Computed values

RuRh4Si5 (space group No. 65)
functional: PET-OMat-S (machine-learned potential)
lowest optical phonon at the zone centre (negative if imaginary): 19.91 cm⁻¹

CO2 (carbon dioxide) (space group No. 136)
functional: LDA
lowest optical phonon at the zone centre (negative if imaginary): 125.6 cm⁻¹

Mg2Zn2SeTe3 (space group P-4m2)
functional: MACE-MPA-0 (machine-learned potential)
lowest optical phonon at the zone centre (negative if imaginary): 43.65 cm⁻¹

ScAlBr6 (space group No. 225)
functional: PET-MAD-S 1.6+D3(BJ) (machine-learned potential)
lowest optical phonon at the zone centre (negative if imaginary): -53.31 cm⁻¹

Hg6Cu (space group No. 166)
functional: PBEsol
lowest optical phonon at the zone centre (negative if imaginary): -37.52 cm⁻¹

GeSi4C4Sn (space group No. 82)
functional: PET-OMat-S (machine-learned potential)
lowest optical phonon at the zone centre (negative if imaginary): 169.8 cm⁻¹

RuCu7 (space group No. 225)
functional: PET-OMat-S (machine-learned potential)
lowest optical phonon at the zone centre (negative if imaginary): 97.20 cm⁻¹

Pd6Au5Cd (space group No. 10)
functional: PBEsol
lowest optical phonon at the zone centre (negative if imaginary): 59.71 cm⁻¹

CoPt7 (space group No. 225)
functional: MEAM (force field)
lowest optical phonon at the zone centre (negative if imaginary): 89.37 cm⁻¹

GaAlAsSb (space group No. 156)
functional: LDA
lowest optical phonon at the zone centre (negative if imaginary): 48.59 cm⁻¹

Tl2Ti2O7 (space group No. 12)
functional: SevenNet-l3i5 (machine-learned potential)
lowest optical phonon at the zone centre (negative if imaginary): 66.66 cm⁻¹

FePtPdNi5 (space group No. 123)
functional: PET-OMat-S (machine-learned potential)
lowest optical phonon at the zone centre (negative if imaginary): 111.3 cm⁻¹

Ag4InGa5 (space group No. 8)
functional: PET-OMat-S (machine-learned potential)
lowest optical phonon at the zone centre (negative if imaginary): 20.58 cm⁻¹

AgAuGa2S8 (space group No. 2)
functional: MACE-MPA-0 (machine-learned potential)
lowest optical phonon at the zone centre (negative if imaginary): 30.42 cm⁻¹

SrMg6Zn4 (space group No. 187)
functional: PBEsol
lowest optical phonon at the zone centre (negative if imaginary): 73.08 cm⁻¹

Tl2MnF4 (space group No. 139)
functional: SevenNet-0 (machine-learned potential)
lowest optical phonon at the zone centre (negative if imaginary): 24.35 cm⁻¹

YGaPbSi (space group No. 123)
functional: HSE06
lowest optical phonon at the zone centre (negative if imaginary): 37.88 cm⁻¹

C8H18N2Te4 (space group C2/m)
functional: CHGNet 0.3.0+D3(BJ) (machine-learned potential)
remark: doubtful: it relaxed to a cell whose proportions differ from the given one's by over 8%
lowest optical phonon at the zone centre (negative if imaginary): -65.77 cm⁻¹

LaHg2Zn (space group No. 225)
functional: PBEsol
lowest optical phonon at the zone centre (negative if imaginary): 71.59 cm⁻¹

Rb2LiCrH6 (space group P-3m1)
functional: WC
lowest optical phonon at the zone centre (negative if imaginary): 54.79 cm⁻¹

TiWNiAl5 (space group No. 3)
functional: PET-OMat-S (machine-learned potential)
lowest optical phonon at the zone centre (negative if imaginary): 104.8 cm⁻¹

NbVS5 (space group P4/nmm)
functional: PET-MAD-S 1.6 (machine-learned potential)
lowest optical phonon at the zone centre (negative if imaginary): -64.93 cm⁻¹

TaPt (space group No. 51)
functional: BEEF-vdW
lowest optical phonon at the zone centre (negative if imaginary): 60.07 cm⁻¹

Ge6H12N3OP (space group R3m)
functional: rVV10
lowest optical phonon at the zone centre (negative if imaginary): 23.92 cm⁻¹

Fe2Co7 (space group No. 162)
functional: EAM (force field)
lowest optical phonon at the zone centre (negative if imaginary): 103.6 cm⁻¹

Ge2CdBi2 (space group I4/mmm)
functional: PET-OMAD-S (machine-learned potential)
lowest optical phonon at the zone centre (negative if imaginary): -38.53 cm⁻¹

CrAl5 (space group No. 189)
functional: SevenNet-0 (machine-learned potential)
lowest optical phonon at the zone centre (negative if imaginary): 111.0 cm⁻¹

Pd8SbP2 (space group No. 12)
functional: PBEsol
lowest optical phonon at the zone centre (negative if imaginary): 49.51 cm⁻¹

NbRuCoAl (space group No. 47)
functional: r2SCAN
lowest optical phonon at the zone centre (negative if imaginary): 156.8 cm⁻¹

Fe2Mn (space group No. 164)
functional: MEAM (force field)
lowest optical phonon at the zone centre (negative if imaginary): 143.5 cm⁻¹

SrNi2Pb2 (space group No. 139)
functional: PBEsol
lowest optical phonon at the zone centre (negative if imaginary): -48.89 cm⁻¹

CaBeNH (space group No. 156)
functional: PBEsol
lowest optical phonon at the zone centre (negative if imaginary): 303.1 cm⁻¹
mean electronic relative permittivity: 6.014
long-wavelength refractive index (mean over directions): 2.452
birefringence (extraordinary less ordinary index): 0.195